First-principles data

Q: What does r²SCAN+rVV10 shifted to the HSE06 gap give for Sr3AlP3 (space group Cmce)?
A: The refractive index at 589 nm (along a) is 3.30, the refractive index at 589 nm (along b) is 3.07 and the refractive index at 589 nm (along c) is 3.19.

Task: estimate the r²SCAN shifted to the HSE06 gap result for orthorhombic Zr2O(PO4)2 (space group Cmce).
Answer: refractive index at 589 nm (along a) 1.71, refractive index at 589 nm (along b) 1.85 and refractive index at 589 nm (along c) 1.80

Q: What does r²SCAN shifted to the HSE06 gap give for orthorhombic Cu2ZnGeSe2S2 (space group Fmm2)?
A: The refractive index at 589 nm (along a) is 3.09, the refractive index at 589 nm (along b) is 3.26 and the refractive index at 589 nm (along c) is 3.47.

Task: estimate the r²SCAN shifted to the HSE06 gap result for triclinic FrHPO3F (space group P-1).
Answer: refractive index at 589 nm (at 47° from a) 1.51, refractive index at 589 nm (at 8° from b) 1.54 and refractive index at 589 nm (at 36° from c) 1.58

Q: What does r²SCAN+rVV10 shifted to the HSE06 gap give for triclinic Al2Si4O10(O2) (space group P-1)?
A: The refractive index at 589 nm (at 27° from a) is 1.53, the refractive index at 589 nm (at 61° from b) is 1.53 and the refractive index at 589 nm (at 28° from c) is 1.58.

Task: estimate the r²SCAN+U shifted to the HSE06 gap result for tetragonal Ce4WO10 (space group I4/m).
Answer: refractive index at 589 nm (across c) 2.67 and refractive index at 589 nm (along c) 2.80

Task: estimate the r²SCAN shifted to the HSE06 gap result for tetragonal GdBiV2O8 (space group I-4m2).
Answer: refractive index at 589 nm (across c) 2.17 and refractive index at 589 nm (along c) 2.39

Task: estimate the r²SCAN+rVV10 shifted to the HSE06 gap result for allochalcoselite (PbCu6O2(SeO3)2Cl5).
Answer: refractive index at 589 nm (along b) 2.03, refractive index at 589 nm (at 45° from a) 2.13 and refractive index at 589 nm (at 16° from c) 2.25

Task: estimate the r²SCAN+rVV10 shifted to the HSE06 gap result for tetragonal Tl2SeBr6 (space group I4/m).
Answer: refractive index at 589 nm (across c) 2.93 and refractive index at 589 nm (along c) 2.92

Q: What does r²SCAN shifted to the HSE06 gap give for orthorhombic Na2TlGdO4 (space group Fmmm)?
A: The refractive index at 589 nm (along a) is 2.17, the refractive index at 589 nm (along b) is 2.18 and the refractive index at 589 nm (along c) is 2.15.

Q: What does r²SCAN shifted to the HSE06 gap give for monoclinic Na2LiRhO4 (space group P2/m)?
A: The refractive index at 589 nm (at 49° from c) is 2.29, the refractive index at 589 nm (along b) is 2.55 and the refractive index at 589 nm (at 31° from a) is 3.54.

Task: estimate the r²SCAN shifted to the HSE06 gap result for tetragonal YIn(AsO4)2 (space group I-4m2).
Answer: refractive index at 589 nm (across c) 1.82 and refractive index at 589 nm (along c) 1.93

Task: estimate the r²SCAN shifted to the HSE06 gap result for trigonal LaYNpO6 (space group P-31c).
Answer: refractive index at 589 nm (across c) 2.09 and refractive index at 589 nm (along c) 1.96

Q: What does r²SCAN+rVV10 shifted to the HSE06 gap give for K2Cu2TiTe4 (space group C222)?
A: The refractive index at 589 nm (along a) is 3.50, the refractive index at 589 nm (along b) is 3.65 and the refractive index at 589 nm (along c) is 3.67.

Q: What does r²SCAN+rVV10 shifted to the HSE06 gap give for monoclinic K2BaZn2S4 (space group C2/m)?
A: The refractive index at 589 nm (nearly perpendicular to the ab plane) is 2.06, the refractive index at 589 nm (along b) is 2.11 and the refractive index at 589 nm (at 7° from a) is 2.13.

Q: What does r²SCAN+rVV10 shifted to the HSE06 gap give for Y4Te3Se4 (space group C2/m)?
A: The refractive index at 589 nm (along b) is 2.98, the refractive index at 589 nm (at 52° from a) is 3.03 and the refractive index at 589 nm (at 37° from c) is 3.41.

Q: What does r²SCAN+rVV10 shifted to the HSE06 gap give for Nd(HSeO3)(SeO3)·2H2O (space group P212121)?
A: The refractive index at 589 nm (along a) is 1.76, the refractive index at 589 nm (along b) is 1.77 and the refractive index at 589 nm (along c) is 1.75.

Task: estimate the r²SCAN shifted to the HSE06 gap result for triclinic Mg7(HPO4)4(PO4)2 (space group P-1).
Answer: refractive index at 589 nm (at 22° from a) 1.58, refractive index at 589 nm (at 35° from c) 1.60 and refractive index at 589 nm (at 35° from b) 1.61

Task: estimate the r²SCAN shifted to the HSE06 gap + spin-orbit coupling result for orthorhombic Tl2USe2S2 (space group Immm).
Answer: refractive index at 589 nm (along a) 3.09, refractive index at 589 nm (along b) 2.70 and refractive index at 589 nm (along c) 3.29

Q: What does r²SCAN shifted to the HSE06 gap give for monoclinic RbAcW2O8 (space group C2/m)?
A: The refractive index at 589 nm (along b) is 2.02, the refractive index at 589 nm (nearly perpendicular to the ab plane) is 2.02 and the refractive index at 589 nm (at 8° from a) is 2.04.

Q: What does r²SCAN+U shifted to the HSE06 gap give for rhombohedral NiMn2V3(PO4)6 (space group R3)?
A: The refractive index at 589 nm (across c) is 2.01 and the refractive index at 589 nm (along c) is 2.07.

Q: What does r²SCAN+rVV10 shifted to the HSE06 gap give for monoclinic Na3La2NdTe6 (space group C2/m)?
A: The refractive index at 589 nm (perpendicular to the ab plane) is 2.79, the refractive index at 589 nm (along b) is 3.03 and the refractive index at 589 nm (along a) is 3.03.

Task: estimate the r²SCAN+rVV10 shifted to the HSE06 gap result for tetragonal FrPbCl3 (space group P4/mbm).
Answer: refractive index at 589 nm (across c) 2.01 and refractive index at 589 nm (along c) 2.05

Task: estimate the r²SCAN shifted to the HSE06 gap result for CrCmS3 (space group Pnma).
Answer: refractive index at 589 nm (along a) 3.90, refractive index at 589 nm (along b) 3.97 and refractive index at 589 nm (along c) 3.69